Simulation summary

Y3Sc2AlN6 (P3m1, no. 156), ε_[11-20] = +1.2%, uniaxial by PBE => calculated minimum vertical band gap 0.991 eV
Ge9Si (R3m) by PBE0 (remark: doubtful: the k-mesh, or the interpolation on it, may be too coarse) => calculated minimum vertical band gap 1.365 eV
HfSi2N4 (Imma, no. 74), at the lattice parameters of GeSi2N4 by PBE0@PBE => calculated minimum vertical band gap 2.483 eV
ordered Sn1.5Ge1.5N4 (R3, no. 146) by GLLB-SC => calculated minimum vertical band gap 1.823 eV
CaSrSn2O6 (P4/mmm), at 4 GPa by HSE06@PBE => calculated minimum vertical band gap 3.759 eV
CdMg2ZnTe4 (P-42m, no. 111), ε_[100] = -1%, uniaxial by PBEsol => calculated minimum vertical band gap 1.485 eV
BeZnSe2 (P3m1, no. 156), under +3% shear between [0001] and [11-20] by PBE => calculated minimum vertical band gap 2.098 eV
MgPb2O3 (P4mm, no. 99) by HSE06@PBE => calculated minimum vertical band gap 2.866 eV
wurtzite AlN (P63mc, no. 186), -0.5% equibiaxial strain in (0001) by GW (G0W0 from PBE) => calculated minimum vertical band gap 5.767 eV [expt.: unstrained AlN (P63mc): band gap = 5.9 eV]
zinc blende ZnS, +0.5% equibiaxial strain in (001) by PBE => calculated minimum vertical band gap 2.093 eV [expt.: unstrained ZnS (sphalerite, F-43m): band gap = 3.6 eV]
ordered Sc0.5In0.5N (R-3m, no. 166) by r²SCAN+rVV10 => calculated minimum vertical band gap 1.823 eV
ordered Sc0.5Al0.5N (C2/m, no. 12) by LDA => calculated minimum vertical band gap 1.609 eV